Simulation summary

r2SCAN+rVV10 run on α-cristobalite SiO2(101) with a single-silanol density of 4.9 nm⁻², band of the Si-O stretch of OH bonded to Si (mixed with the motion of the slab's own bonds; bend of OH bonded to Si; the higher in wavenumber of 2 such; 2 modes per cell) at the reacting site after the step O-H* + SiMe2(NMe2)2 → O-SiMe2(NMe2)* + HNMe2, slab model with a cell area of 1.6 nm² (remark: such values missed their lab check in r2SCAN+rVV10; the product may have lower forms) finished: harmonic wavenumber of the band's lowest mode = 966 cm-1, harmonic wavenumber of the band's highest mode = 973 cm-1